{"compound": "AlCaLiP2", "space_group": "No. 36", "method": "DFT-HSE06", "net magnetic moment μ [μB/atom]": 0.00}
{"compound": "BaSiO3", "space_group": "No. 33", "method": "DFT-r2SCAN", "calculated density [g/cc]": 4.40, "energy relative to competing phases [meV/atom]": 16, "atomisation energy per atom [eV atom⁻¹]": 6.27, "observed": "BaSiO3 (orthorhombic, P212121): density 4.399 g/cm³ (298 K)"}
{"compound": "Sc2O6S", "space_group": "No. 15", "method": "r²SCAN+rVV10", "net magnetic moment μ [μB/atom]": 0.00}
{"compound": "MnSbO4", "space_group": "No. 14", "method": "r²SCAN+U", "calculated density [g/cc]": 5.92}
{"compound": "Sn2Sr5P6", "space_group": "No. 55", "method": "the Wannier-Mott model (on r²SCAN's masses and permittivity)", "exciton binding energy in the hydrogenic Wannier model [eV]": 0.030, "exciton Bohr radius (Wannier-Mott model) [Å]": 28.3}
{"compound": "Cr7O12", "space_group": "No. 2", "method": "r²SCAN+U", "calculated density [g/cc]": 4.84, "energy relative to competing phases [meV/atom]": 27, "D(E_F) [per eV per atom]": 0.13}
{"compound": "MoScF6", "space_group": "No. 123", "method": "DFT-PBE", "calculated density [g/cc]": 3.11, "energy relative to competing phases [meV/atom]": 7, "atomisation energy per atom [eV atom⁻¹]": 5.27}
{"compound": "CrNiRbF6", "space_group": "No. 216", "method": "r²SCAN+U", "cell volume per atom [Å3/atom]": 13.8}
{"compound": "TiVCN", "space_group": "P4/mmm", "method": "DFT-r2SCAN", "bulk modulus B [GPa]": 284}
{"compound": "IrRbCs2Cl6", "space_group": "No. 225", "method": "r²SCAN+rVV10", "ΔE_f [eV atom⁻¹]": -1.74}
{"compound": "Hg3Rb2Te4", "space_group": "No. 72", "method": "DFT-PBE", "net magnetic moment μ [μB/atom]": 0.00}
{"compound": "Cu3RuTi6", "space_group": "No. 99", "method": "r²SCAN+rVV10", "cell volume per atom [Å3/atom]": 14.6}
{"compound": "MnLi2OS", "space_group": "No. 139", "method": "DFT-r2SCAN", "calculated density [g/cc]": 3.17, "energy relative to competing phases [meV/atom]": 16, "atomisation energy per atom [eV atom⁻¹]": 4.09}
{"compound": "vacancy-ordered double perovskite TiK2Cl6", "method": "DFT-PBE", "ΔE_f [eV atom⁻¹]": -1.83, "observed": "formation enthalpy -1747 kJ/mol"}
{"compound": "Cu2S", "space_group": "No. 15", "method": "DFT-r2SCAN", "calculated density [g/cc]": 5.42, "energy relative to competing phases [meV/atom]": 62, "atomisation energy per atom [eV atom⁻¹]": 3.74, "observed": "Cu2S (phase not stated): density 5.6 g/cm³ (293 to 298 K), cohesive energy 3.55 eV per atom (heats of formation)"}
{"compound": "LiTaF6", "space_group": "P42/m", "method": "DFT-HSE06", "calculated minimum direct band gap [eV]": 8.41}
{"compound": "AlNaSi", "space_group": "No. 62", "method": "LAK", "ΔE_f [eV atom⁻¹]": -0.09}
{"compound": "ScAgSe2", "space_group": "No. 11", "method": "DFT-r2SCAN", "calculated minimum direct band gap [eV]": 1.15}
{"compound": "Sm2SbN", "space_group": "No. 129", "method": "DFT-r2SCAN", "cell volume per atom [Å3/atom]": 24.4}
{"compound": "C15 Be2Ta", "method": "DFT-PBE", "ΔE_f [eV atom⁻¹]": -0.19}
{"compound": "HfReP", "space_group": "P-62m", "method": "DFT-r2SCAN", "cell volume per atom [Å3/atom]": 15.2}
{"compound": "cubic SnBaO3", "space_group": "No. 221", "method": "HSEsol", "calculated minimum direct band gap [eV]": 3.29, "calculated fundamental gap including spin–orbit effects [eV]": 2.85, "calculated density [g/cc]": 7.39, "energy relative to competing phases [meV/atom]": -37, "observed": "smallest direct gap 3.5 eV (cubic perovskite, approximate), band gap 3.1 eV (perovskite), density 7.238 g/cm³"}
{"compound": "CrNa2N2", "space_group": "No. 24", "method": "r²SCAN+rVV10", "highest magnetic moment on any atom [μB]": 1.70, "μ_0M_s [T]": 0.37, "Fermi-level spin polarization magnitude [%]": 100, "energy change from FM to the most stable non-FM ordering [meV per magnetic atom]": 35}
{"compound": "LaLiTe2", "space_group": "No. 225", "method": "DFT-PBE", "net magnetic moment μ [μB/atom]": 0.00}